- dolomite-type CdMgC2O6, -3% uniaxial strain along [11-20]: DFT (r2SCAN) elastic strain energy 5.242 meV per atom, σ (uniaxial, tension positive) -5.225 GPa
- Pd3Ni3Co2 [P2/m], +2% uniaxial strain along [010]: EAM (force field) elastic strain energy 1.938 meV per atom, σ (uniaxial, tension positive) 2.334 GPa